Calculated properties

| crystal | case | method | remark | E$_a$,app (from the gas-phase reactant) [eV] |
|---|---|---|---|---|
| reaction Ir(MeCp)(chd)* → Ir(MeCp)* + chd* on Ir(211) precovered with 7.7 O per nm² | 1.82 nm² cell, chd: 1,3-cyclohexadiene | rev-vdW-DF2 | this method missed its lab check on clean surfaces' barriers; the barrier may be far too high, as the path may not begin at the reactant's lowest pose; any barrier to entering the layer is left out; DFT didn't follow the whole path | -1.35 |
| elementary step AlH$_2$(CH$_3$)* → AlH(CH$_3$)* + H* at the Al/Ru-terminated (110) surface of RuAl | - | rev-vdW-DF2 | this method missed its lab check | -3.91 |
| the reaction HCHO* → HCO* + H* on Mo(110) precovered with 1.7 C6H6 per nm² | 1.75 nm² cell | rev-vdW-DF2 | this method missed its lab check on clean surfaces' barriers; any barrier to entering the layer is left out | -2.01 |
| the reaction Ru(cymene)(tmm)* → Ru(cymene)* + tmm* on Ru(0001) precovered with 7.5 CO per nm² | 1.59 nm² cell, cymene: p-cymene, tmm: trimethylenemethane | rev-vdW-DF2 | this method missed its lab check on clean surfaces' barriers; the path may rise further; any barrier to entering the layer is left out; only an estimate, as no saddle converged | -0.91 |
| the reaction AlH(CH3)2* → Al(CH3)2* + H* on Al-terminated Al3Ti(110) precovered with 10.0 Cl per nm² | 1.4 nm² cell | RPBE//rev-vdW-DF2 | the layer has a lower arrangement that the search missed; the barrier may be far too high, as the path may not begin at the reactant's lowest pose; the saddle has no imaginary mode on a rigid slab; the surface itself rearranges; may include a further rebuilding of the surface; any barrier to entering the layer is left out | -0.18 |
| reaction Rh(C2H4)2(Cp)* → Rh(cyclo[CCHCHCHCH])(C2H4)2* + H* on Rh(211) precovered with 1.7 (Cp) per nm² | 1.78 nm² cell | RPBE//rev-vdW-DF2 | the layer rearranges into a higher form than its reference, and a lower one may exist; the search may have missed a lower arrangement of the layer | 1.80 |
| surface reaction AlI$_3$* → AlI$_2$* + I* on NiAl (110), Al/Ni-terminated, carrying 3.7 Cp per nm² beforehand | 1.64 nm² cell | rev-vdW-DF2 | this method missed its lab check on clean surfaces' barriers; the barrier may be too high, as the path starts above the reactants' lowest state; the saddle has no imaginary mode on a rigid slab; any barrier to entering the layer is left out | 0.11 |
| cleavage of C$_2$H$_2$* to 2 CH* on Al/Co-terminated CoAl(110) at 4.4 AlCl nm⁻² precoverage | 0.91 nm² cell | RPBE//rev-vdW-DF2 | the barrier may be too high, as the path starts above the reactants' lowest state; any barrier to entering the layer is left out | -0.44 |
| H loss from Si$_3$H$_8$* to give SiH$_3$SiHSiH$_3$* and H* on the Si-terminated (111) facet of NiSi$_2$ already carrying 15.6 Ni adatoms per nm² | 1.15 nm² cell | RPBE//rev-vdW-DF2 | the barrier may be far too high, as the path may not begin at the reactant's lowest pose | -1.34 |
| reaction Ni(tmeda)Cl2* → NiCl2* + tmeda* on Ni/Si-terminated NiSi(111) precovered with 7.8 Ni per nm² | 1.54 nm² cell, tmeda: tetramethylethylenediamine | RPBE//rev-vdW-DF2 | the path may rise further; only an estimate, as no saddle converged; may be bound too weakly, as this method favours another spin | -0.52 |
| the reaction AlCl3* → AlCl2* + Cl* on Al-terminated Al3Ta(110) precovered with 8.6 CH3O per nm² | 1.4 nm² cell | optB88-vdW//rev-vdW-DF2 | the same calculation in rev-vdW-DF2 missed its lab check on clean surfaces' barriers; the saddle has no imaginary mode on a rigid slab; the surface itself rearranges; counts from the reactant's rearranged layer; the top may be too high, as its layer is in a higher form than the reactant's | 1.03 |
| reaction Co(iPr-amd)2* → Co(iPr-amd)* + iPr-amd* on Si-terminated CoSi2(111) precovered with 6.1 H per nm² | 1.49 nm² cell, iPr-amd: N,N'-diisopropylacetamidinate | rev-vdW-DF2 | this method missed its lab check on clean surfaces' barriers; the barrier may be far too high, as the path may not begin at the reactant's lowest pose; a lower path may have been missed; any barrier to entering the layer is left out | -1.37 |